crystal  space group  theory  bulk modulus [GPa]
Mg2ZnBN3  P63/mmc  SevenNet-0 (machine-learned potential)  106
Hg5S3Te2  Imm2  GGA-PBEsol  50